{"formula": "ordered La2AsTe0.5Se0.5", "sg": "P2/m, #10", "xc": "r²SCAN+rVV10", "minimum lanthanum–arsenic bond distance d_min [angstrom]": 3.01, "minimum lanthanum–selenium bond distance d_min [angstrom]": 3.16, "minimum lanthanum–tellurium bond distance d_min [angstrom]": 3.22}
{"formula": "Tl2CoGeO6", "sg": "R3, #146", "xc": "r²SCAN+U", "mean Bader basin volume V_Bader of Tl [Å³]": 15.4, "mean Bader basin volume V_Bader of Co [Å³]": 9.0, "mean Bader basin volume V_Bader of Ge [Å³]": 6.2, "mean Bader basin volume V_Bader of O [Å³]": 11.4}
{"formula": "LaIr2Al9", "sg": "I41/amd, #141", "xc": "r²SCAN", "plasma energy ħω_p [eV]": 2.49, "√⟨v_F²⟩ [×10⁵ m/s]": 3.20, "product of resistivity and mean free path [×10⁻¹⁶ Ω m²]": 28.3, "lowest plasma frequency ωp [eV]": 1.87, "maximum plasma frequency [eV]": 3.40, "ρλ product along the best axis [×10⁻¹⁶ Ω m²]": 16.3}
{"formula": "Ag2ZrSe3", "sg": "P1, #1", "xc": "r²SCAN", "formation energy [eV/atom]": -0.8}